Computed values

Calculations on C on Se's site in free-standing monolayer WSe2 (2H) under 4% biaxial tension with rev-vdW-DF2 (remark: not checked against measurements) yield a formation energy when neutral (from graphite and solid Se) of 3.04 eV.
Calculations on Cr on W's site beside an adatom of H in free-standing monolayer 2H-WS2 with DFT-HSE06 (remark: a hybrid suits the metal reservoir poorly; not checked against measurements) yield a formation energy when neutral (from bcc Cr, H2 gas and bcc W) of 2.21 eV.
Calculations on Ti interstitial within a freestanding 2H-MoS$_{2}$ monolayer with rev-vdW-DF2 (remark: the same atoms are lower as another defect; not checked against measurements) yield a q = 0 formation energy w.r.t. hcp Ti of 3.58 eV.